Calculated properties

crystal	symmetry	system	theory	remark	Q (V_Ni mechanism, equilibrium, Ni-rich, from the most stable site) [eV]	Ni-rich equilibrium activation enthalpy of diffusion via V_Al, with its most stable site as the zero of energy [eV]	Al-rich equilibrium activation enthalpy of diffusion via V_Ni, with its most stable site as the zero of energy [eV]	Q (V_Al mechanism, equilibrium, Al-rich, from the most stable site) [eV]
Ni₂Al₃	P3̄m1, No. 164	Mo impurity, chemical potentials bounded by the elemental phases or spontaneous vacancy formation, competing compounds not considered	optB86b-vdW on r2SCAN geometries	the same calculation in r2SCAN missed its lab check; this route is in doubt	5.25	2.69	1.93	4.52